Calculated properties

Task: estimate the HSE06 result for ZnGa4As4S (space group R3m) (carriers: electrons).
Answer: HSE06 conduction-band effective mass in the light-mass direction 0.10 m₀, me* (HSE06, heaviest direction) 0.10 m₀, assured electron DOS mass mde calculated with the HSE06 hybrid functional 0.09 m₀, HSE06 Fermi surface complexity factor for electrons 0.9, assured electron complexity factor (HSE06) 0.9 and HSE06 minimum direct CB1–CB2 splitting near the CBM 0.14 eV